low-density amorphous InGaZnO₄ (5.24 g/cm³), Zn atom (bonded to 5 O; 2.50 Å from the defect) at interstitial H (charge -1; as a hydroxyl; nearest metals Zn at 2.5 Å, In at 2.7 Å, In at 2.9 Å, Zn at 3.0 Å and In at 3.4 Å) | HSE06 on r2SCAN geometries (remark: such values missed their lab check; a learned potential made the glass; the structure isn't a minimum in HSE06; it may ionize in a larger cell; metals trap two of the electrons, and in HSE06 such forms are almost never as stable as charge +1) | ⁶⁷Zn C_Q: -18.9 MHz
a-In–Ga–Zn–O with cation ratio In:Ga:Zn = 1:2:1, nearest metal to an H on metal at an O vacancy holding one H (charge -1; with two electrons trapped on metals) | HSE06 ΔSCF on r2SCAN geometries (remark: not checked against measurements; a learned potential made the glass; some sites may ionize in a larger cell; some sites aren't minima in HSE06; some sites include a lasting rearrangement of the glass; most sites are probably less stable than at charge +1) | 1σ spread of the Ga 2p core-level binding-energy shift over 8 sites where that atom is Ga: 0.17 eV